DFT results

Compound, Space group, System, Functional, Remark, Result
ZB GaAs, -, "Rh_i, in its lowest form at each charge", r2SCAN, -, isotropic elastic dipole in charge state +1 with the Fermi level at the VBM (positive for lattice expansion) 4.8 eV
a shorted capacitor of wurtzite AlN (0001) between Ti-ended TiN(111) electrodes, -, "8 cation planes thick, rock-salt TiN strained to fit the film, abrupt single-domain model, with 2/3 N added for each outermost cation at its top interface, at the top electrode", r2SCAN+rVV10, this method missed its lab check; an electrode reconstructed; includes any change in the interface's bonding, switching-induced shift of the electron injection barrier (P away from minus toward the electrode) 0.19 eV; effective screening length of the metal–ferroelectric interface 0.006 Å
Cu, Fm-3m, "(100) cleavage with Ni replacing Cu atoms at the fracture plane, 3.92 Ni per nm² or 1 per 4 primitive cells of the plane, neutral cell, cut between atomic planes 1.79 Å apart", PBEsol on rescaled r2SCAN geometries, not checked against measurements, "change in work of separation per Ni solute atom vs. the undoped crystal, without surface relaxation 0.40 eV; maximum traction under rigid separation (estimated at the r2SCAN peak-traction opening) 26.8 GPa; relative change in cohesive strength vs. the pure crystal (estimated at the r2SCAN peak-stress separation) 7.4 %"
the reaction cyclo[C(CH3)N(CH3)SiN(CH3)]* → SiN(C(CH3)(NCH3))(CH3)* on Ni/Si-terminated NiSi(010) (axes b < a < c), -, -, harmonic transition-state theory on optB88-vdW//rev-vdW-DF2, the same calculation in rev-vdW-DF2 missed its lab check on barriers, lg(k_fwd/s⁻¹) at 200 °C 11.3; lg(k_fwd/s⁻¹) at 300 °C 11.5; lg(k_fwd/s⁻¹) at 400 °C 11.7; log₁₀ of the backward rate constant kb (s⁻¹) at 300 °C 7.2